{"formula": "Fe1 Ni1 O4 V1", "sg": "Imma", "xc": "r2SCAN+U", "volume per atom [Å3/atom]": 10.4}
{"formula": "F4 Mo1 Sr1", "sg": "I4/mcm", "xc": "r2SCAN+U", "density ρ [g cm⁻³]": 4.51, "E_hull (compound itself excluded from the hull) [meV per atom]": 109}
{"formula": "bismuth selenoiodide", "sg": "Pnma", "xc": "DD-r2SCANH with spin-orbit coupling", "calculated band gap [eV]": 1.46, "expt.": "optical gap = 1.28 eV (optical absorption)"}
{"formula": "Cs1 Mo2 O8 Y1", "sg": "P-3m1", "xc": "r2SCAN", "magnetic moment per atom [μ_B/atom]": 0.00}
{"formula": "Hf3 N3 O4 Ta1", "sg": "R3m", "xc": "HSE06", "calculated band gap [eV]": 4.30}
{"formula": "YCrO4", "sg": "I41/amd", "xc": "PBE+U", "magnetic moment per atom [μ_B/atom]": 0.17}
{"formula": "jadeite (NaAlSi2O6)", "sg": "C2/c", "xc": "PBE", "density ρ [g cm⁻³]": 3.22, "E_hull (compound itself excluded from the hull) [meV per atom]": 31, "energy of cohesion [eV/atom]": 5.96, "expt.": "density = 3.34 g/cm³ (jadeite, specific gravity)"}
{"formula": "MgIn2F4", "sg": "Imm2", "xc": "r2SCAN", "volume per atom [Å3/atom]": 17.4}
{"formula": "Er1 O3 Rb3", "sg": "C2/m", "xc": "r2SCAN", "density ρ [g cm⁻³]": 4.76}
{"formula": "Os3 Si3 Sr2", "sg": "P4/nmm", "xc": "r2SCAN", "magnetic moment per atom [μ_B/atom]": 0.00}
{"formula": "ScZr2Fe", "sg": "Cmcm", "xc": "LDA", "magnetic moment per atom [μ_B/atom]": 0.00}
{"formula": "CaB8O7N4", "sg": "P1", "xc": "r2SCAN", "density ρ [g cm⁻³]": 2.45, "energy of cohesion [eV/atom]": 6.72}
{"formula": "Co3 Cu2 Mg1 O8", "sg": "R-3m", "xc": "r2SCAN", "remark": "the magnetic order is undecided", "site magnetic moment (max.) [μ_B]": 0.54, "μ0M [T]": 0.26, "absolute DOS spin polarization at EF [%]": 100, "E(lowest non-FM order) − E(FM) [meV per magnetic atom]": 3}
{"formula": "Ta3V2Si3", "sg": "P63/mcm", "xc": "PBE", "E_f [eV/atom]": -0.61}
{"formula": "cesium titanium trichloride", "sg": "P6_3/mmc", "xc": "r2SCAN+rVV10", "magnetic moment per atom [μ_B/atom]": 0.00}
{"formula": "TlAcSe2", "sg": "Fm-3m", "xc": "r2SCAN+rVV10", "calculated band gap [eV]": 1.38}
{"formula": "Co3 Fe2 H5 O10", "sg": "P1", "xc": "r2SCAN+rVV10", "site magnetic moment (max.) [μ_B]": 3.83, "μ0M [T]": 0.00, "E(lowest non-FM order) − E(FM) [meV per magnetic atom]": -22}
{"formula": "F8 Mn3", "sg": "C2/m", "xc": "r2SCAN+U", "E_f [eV/atom]": -2.81}
{"formula": "lithium zinc phosphide", "sg": "P6_3mc", "xc": "r2SCAN+rVV10", "E_hull (compound itself excluded from the hull) [meV per atom]": 37}
{"formula": "zirconium germanate", "sg": "I4_1/amd", "xc": "PBE", "calculated band gap [eV]": 4.15}
{"formula": "alpha-RuP4", "sg": "P21/c", "case": "start: r²SCAN", "xc": "G0W0@r2SCAN", "smallest direct quasiparticle gap from G0W0 on top of r2SCAN [eV]": 1.38, "Eg,dir − Eg (G0W0 on r2SCAN) [eV]": 0.11, "expt.": "band gap = 0.38 eV (r, CdP4 type, powder, 300 to 500 K, thermal gap, twice the resistivity activation energy, resistivity vs temperature)"}
{"formula": "rhombohedral double perovskite Sr2CrOsO6", "xc": "r2SCAN+U", "density ρ [g cm⁻³]": 7.16, "E_hull (compound itself excluded from the hull) [meV per atom]": -90}
{"formula": "Al6 C3 N2", "sg": "R-3m", "xc": "r2SCAN", "calculated minimum direct energy gap [eV]": 2.74}
{"formula": "Cs4FeS2I2", "sg": "Immm", "xc": "r2SCAN+rVV10", "magnetic moment per atom [μ_B/atom]": 0.00}